Calculated properties

With hybrid DFT (HSE06), we obtain for the oxygen vacancy with an added hydrogen atom near the interface of monoclinic HfO2(001) deposited on amorphous SiO2 (distance to interface 1 = 0.2 Å, in m-HfO2) (remark: one site in one model; shallow levels aren't counted; the passivant doesn't stay bonded at the defect; the defect moves or rebonds away from this site; includes a wider rearrangement of the stack; its depth differs with its charge) a preferred charge state with EF at the top of the valence band of monoclinic HfO2 of 3 e and a thermodynamically stable charge q with EF at EC of monoclinic HfO2 of -1 e.